DFT results

At the transition-state theory on r²SCAN+rVV10 level, Mo(CO)6 adsorbed on a full inhibitor layer of octylphosphonic acid (bound by OctPO3H2 → PC8H18O3* + ½ H2; 5.0 per nm²), less one molecule per cell, on clean TiN (100) facet (1.78 nm² supercell, gas pressure 10 Pa) (remark: not checked against measurements; with estimated vibrations) shows a log10 θ<sub>eq</sub> of the intact molecule at 250 °C, neglecting reactions of -7.7.
According to rev-vdW-DF2//r²SCAN+rVV10, the reaction C6H15Si* + H2O → C6H16OSi + H* at a full inhibitor layer of butyl(dimethylamino)dimethylsilane (bound by SiMe2(nBu)(NMe2) + H* → SiC6H15* + C2H7N; 2.1 per nm²) on amorphous SiO<sub>2</sub> with 4.1 OH/nm² (supercell area of 1.45 nm²) (remark: r2SCAN+rVV10 missed its lab check on layers' densities and losses; a higher saddle may lie on the way; one patch of a glass that a learned potential made; the slab has a lower form) has an activation barrier from the adsorbed state of 1.32 eV and a transition-state level, with the zero of energy at the separated reactants of 0.89 eV.
According to transition-state theory on r²SCAN+rVV10, the reaction Mo(PhEt)2 → Mo(PhEt)* + PhEt* (Mo(PhEt)2 = bis(ethylbenzene)molybdenum) on bare Cu(111) (1.48 nm² cell, gas at 10 Pa) (remark: this method missed its lab check on sticking probabilities; a structure isn't fully relaxed; crowded by its periodic images; the adsorbed molecule is an ion; the path was followed in a higher electronic state; the saddle covers only part of the step) has a log10 of the one-way (forward) rate per site in s⁻¹ at 250 °C, with no reverse reaction of -0.5.
At the transition-state theory on optB88-vdW//r²SCAN+rVV10 level, the reaction [C6H6N]* + Ru(EtCp)2 → EtCp* + [C6H6N]Ru(EtCp) (Ru(EtCp)2 = bis(ethylcyclopentadienyl)ruthenium) at a full inhibitor layer of aniline (bound by aniline + OH* → C6H6N* + H2O; 3.3 per nm²), less one molecule per cell, on hydroxyl-covered hexagonal La<sub>2</sub>O<sub>3</sub>(0001) (OH coverage 10.0 nm⁻²) (1.20 nm² supercell, gas pressure 10 Pa) (remark: not checked against measurements; from a constrained structure, not a true saddle; the constraint may raise the top; the slab has a lower form; the surface has many forms, and lower ones may exist; the true top may be higher; with estimated vibrations) shows a log10(k/s⁻¹) from the adsorbed state at 250 °C of -26.7.
At the HSE06-D3(BJ)//r²SCAN+rVV10 level, the reaction O-H* + HfCl4 → O-HfCl3* + HCl at a full inhibitor layer of (dimethylamino)trimethylsilane (bound by SiMe3(NMe2) + H* → SiC3H9* + C2H7N; 3.1 per nm²), less one molecule per cell, on hydroxyl-covered (-111) face of monoclinic-phase HfO<sub>2</sub> with 2.3 singly coordinated and 2.3 bridging OH species per nm² (supercell area of 1.31 nm²) (remark: not checked against measurements; from a constrained structure, not a true saddle; the reference layer relaxed to a lower form) shows a transition-state level, with the zero of energy at the separated reactants of -1.37 eV, an activation barrier from the adsorbed state of 1.44 eV and an increase in TS energy caused by the inhibitor, relative to the uninhibited surface, each at its best site of 1.29 eV.
According to transition-state theory on rev-vdW-DF2//r²SCAN+rVV10, MoO2Cl2 adsorbed on a full inhibitor layer of (dimethylamino)trimethylsilane (bound by SiMe3(NMe2) + H* → SiC3H9* + C2H7N; 2.8 per nm²), less one molecule per cell, on hydroxylated (0001) surface of wurtzite ZnO with 5.6 bridging OH groups per nm² (supercell area of 1.44 nm²) (remark: not checked against measurements; the polar slab has an unscreened field; with estimated vibrations) has an E<sub>a</sub>(molecular desorption, 400 °C) in the Arrhenius rate law of 1.92 eV, a lg(k<sub>des</sub>/s⁻¹), molecular desorption, T = 250 °C of 0.1, a lg(k<sub>des</sub>/s⁻¹), molecular desorption, T = 400 °C of 4.2 and a lg(k<sub>des</sub>/s⁻¹), molecular desorption, T = 550 °C of 6.8.
According to transition-state theory on rev-vdW-DF2//r²SCAN+rVV10, the reaction Si(OH)(OtBu)3 → C12H27O4Si* + H* (by O-H scission; Si(OH)(OtBu)3 = tris(tert-butoxy)(hydroxy)silane) at a full inhibitor layer of butanethiol (bound by BuSH → C4H9S* + ½ H2; 5.7 per nm²) on clean (0001) surface of ruthenium (1.57 nm² supercell, gas pressure 10 Pa) (remark: not checked against measurements; a surface atom is drawn up, over an unknown barrier; from a constrained structure, not a true saddle; with estimated vibrations) has an Arrhenius activation energy of the reaction from the adsorbed state at 250 °C of 7.42 eV, a log10(k/s⁻¹) from the adsorbed state at 250 °C of -58.0 and a log10 of the reaction probability at 250 °C of -72.6.
According to transition-state theory on rev-vdW-DF2//r²SCAN+rVV10, H2 adsorbed on Si(100)-(2×1), with one H on each dimer atom, carrying the product of Si-H* + Ru(tmm)(CO)3 → Si-Ru(CO)3(tmm·H)* (1.18 nm² cell) (remark: not checked against measurements; the precursor's own reaction is doubtful) has a lg(k<sub>des</sub>/s⁻¹), molecular desorption, T = 150 °C of 12.4, a lg(k<sub>des</sub>/s⁻¹), molecular desorption, T = 250 °C of 12.3, a lg(k<sub>des</sub>/s⁻¹), molecular desorption, T = 350 °C of 12.2 and a lg(k<sub>des</sub>/s⁻¹), molecular desorption, T = 450 °C of 12.1.
According to rev-vdW-DF2//r²SCAN+rVV10, the reaction Ru(acac)3 → Ru(acac)2* + acac* (Ru(acac)3 = tris(acetylacetonato)ruthenium) on hydroxylated m-ZrO<sub>2</sub>(-111) with 4.5 bridging OH/nm² (supercell area of 1.33 nm²) (remark: r2SCAN+rVV10 missed its lab check on barriers) has a transition-state level, with the zero of energy at the separated reactants of -0.07 eV.
According to transition-state theory on optB88-vdW//r²SCAN+rVV10, the reaction MoH(C5H5)2* + H2 → MoH2(C5H5)* + CpH on β-Si3N4(0001) with 6.0 OH and 6.0 NH per nm², carrying the product of O-H* + MoCp2H2 → O-MoH(C5H5)2* + H2 (1.50 nm² supercell, gas pressure 10 Pa) (remark: not checked against measurements; the slab has a lower form; with estimated vibrations) has a log10(k/s⁻¹) from the adsorbed state at 250 °C of -8.4.
At the optB88-vdW//r²SCAN+rVV10 level, the reaction WOCl4 → WOCl3* + Cl* at a full inhibitor layer of butanethiol (bound by BuSH → C4H9S* + ½ H2; 6.1 per nm²), less one molecule per cell, on bare W(110) (1.48 nm² cell) (remark: not checked against measurements; a lower path may exist; its electronic state is in doubt; the inhibitors move aside, over an unknown barrier; the reference layer relaxed to a lower form; the top may be a constrained point on the way into the layer) shows a transition-state level, with the zero of energy at the separated reactants of -1.50 eV.
At the RPBE//r²SCAN+rVV10 level, H2 adsorbed on a full inhibitor layer of C6H6 (bound by C6H6 → C6H5* + ½ H2; 2.6 per nm²) on clean (110) surface of molybdenum (supercell area of 1.54 nm²) (remark: r2SCAN+rVV10 missed its lab check on layers' densities and losses) shows an E<sub>ads</sub> of the molecule (negative = bound) of 0.07 eV.
At the optB88-vdW//r²SCAN+rVV10 level, the reaction O-[C4H12NSi]* + HfCl4 → O-HfCl3* + [C4H12NSi]Cl at a full inhibitor layer of bis(dimethylamino)dimethylsilane (bound by SiMe2(NMe2)2 + H* → SiC4H12N* + C2H7N; 1.4 per nm²), less one molecule per cell, on Cu2O(100) with 5.6 bridging OH per nm² (a model of copper's native oxide) (1.43 nm² cell) (remark: not checked against measurements) shows a transition-state level, with the zero of energy at the separated reactants of 0.35 eV, an activation barrier from the adsorbed state of 2.02 eV, a reaction energy before product desorption, relative to the separated reactants of -0.78 eV and a reaction energy between isolated reactants and isolated products of -0.15 eV.
At the transition-state theory on r²SCAN+rVV10 level, the reaction O-H* + MoCl5 → O-MoCl4* + HCl at a full inhibitor layer of bis(dimethylamino)dimethylsilane (bound by SiMe2(NMe2)2 + H* → SiC4H12N* + C2H7N; 2.0 per nm²) on amorphous MoO<sub>3</sub>, OH coverage 4.1 nm⁻² (native MoOx model) (1.46 nm² supercell, gas pressure 10 Pa) (remark: not checked against measurements; from a constrained structure, not a true saddle; its electronic state is in doubt; one patch of a glass that a learned potential made; with estimated vibrations) shows a base-10 logarithm of the reverse rate coefficient in s⁻¹ at 400 °C of 10.8 and a log10 of the reaction probability at 400 °C of -3.1.
According to transition-state theory on r²SCAN+rVV10, the reaction Hf(NEtMe)4 → C12H31HfN4* + H* (by C-H scission; Hf(NEtMe)4 = tetrakis(ethylmethylamido)hafnium) on model ruthenium native oxide, disordered RuO<sub>2</sub> on Ru(0001), OH density 3.8 per nm² (1.57 nm² supercell, gas pressure 10 Pa) (remark: this method missed its lab check on sticking probabilities; a lower, reacted state exists; a structure isn't fully relaxed; includes a change of the surface's moments; includes a rearrangement of the surface; one patch of a glass that a learned potential made) has a log10 of the attempt frequency for reaction from the adsorbed state in s⁻¹ at 250 °C of 12.7 and a log10(k/s⁻¹) from the adsorbed state at 250 °C of 11.5.
At the ωB97M-V//r²SCAN+rVV10 level, H2 adsorbed on amorphous Al<sub>2</sub>O<sub>3</sub> surface of 7.2 OH/nm² carrying the O-MoOF<sub>3</sub>* product of the MoOF<sub>4</sub> step O-H* + MoOF<sub>4</sub> → O-MoOF<sub>3</sub>* + HF (supercell area of 1.11 nm²) (remark: not checked against measurements; one patch of a glass that a learned potential made; the slab has a lower form) shows an E<sub>ads</sub> of the molecule (negative = bound) of -0.12 eV.